DFT results

r2SCAN+rVV10 with HSE06 band edges gives F-43m SiC(110) on Fd-3m Si(110) a valence band offset (SiC relative to Si) of -1.44 eV and a conduction band offset (SiC relative to Si) of -0.33 eV. In experiments on the interface of Si with SiC (amorphous), the valence band offset is 0.6 eV (in size, film, both layers hydrogenated amorphous, stoichiometric SiC, approximate, XPS).